First-principles data

- InBN2 in P-4m2, +1% uniaxial strain along [110]: DFT (PBE) frequency of the lowest Γ-point optical mode (negative values denote imaginary frequencies) 238.2 cm-1
- Zr2N2O in I4/mmm, at 4.5 GPa: DFT-LDA frequency of the lowest Γ-point optical mode (negative values denote imaginary frequencies) 136.2 cm-1